DFT results

Formula	Space group	Case	Functional	Remark	Debye temperature (elastic) [K]
Li2SiTe3	Imm2	-	vdW-DF-C09	-	169.7
CrRh	R-3m	-	MACE-MPA-0 (machine-learned potential)	not the ground state	475.3
CoTi2Te4	C2/m	-	r²SCAN	-	293.8
YCu4Ga	Cmmm	-	GGA-PBEsol	-	357.8
Re5Al	Cmmm	-	GGA-PBEsol	-	263.2
ZrRu6Si5	Cmmm	-	GGA-PBEsol	-	485.8
In4GaAs5	I-4	-	r²SCAN	-	264.7
SrGeS2	P4/mmm	-	LDA	-	347.6
YZn4Ga2	Cmmm	at 5 GPa	GGA-PBEsol	-	355.3
Ti3Pt	Cmcm	on the lattice of Hf3Pt	GGA-PBEsol	-	228.1
Sc2TiPd	P4/mmm	-	r²SCAN	-	356.6
Sr2CdZnO2Te2	P3m1	-	r²SCAN	-	242.7
LaRuC2	P41	-	PET-OMAD-S (machine-learned potential)	-	322.6
MgCd2ZnTe4	P-42m	-	GAM	-	175.1
NbVO4	Pmc2_1	-	r²SCAN	-	417.5
In3GaAs3Sb	Amm2	on the lattice of In3GaP3Sb	HSE	-	255.1